RuTeSe [P213] | r2SCAN+rVV10 | rigidity modulus 93 GPa | modulus of elasticity 226 GPa
Pt6AlPb [I4/mmm] | r2SCAN | rigidity modulus 33 GPa | modulus of elasticity 88 GPa